DFT results

Compound, Case, Method, Remark, Result
H_i near a-SiO₂ on β-Ga₂O₃(-201), "5.2 Å into the β-Ga2O3 from interface 2, bonded to 1 O at charge +1, bonded to 2 Ga at charge -1", HISS, one site in one model; the same calculation in HSE06 missed its lab check, (+1/-1) charge transition level above the VBM of β-Ga₂O₃ 4.64 eV
an O vacancy with added S near the interface of amorphous Al2O3 on β-Ga2O3(-201), 1.1 Å into the β-Ga2O3 from interface 1, HSE06, one site in one model; this method missed its lab check, (+2/0) charge transition level above the VBM of β-Ga₂O₃ 1.80 eV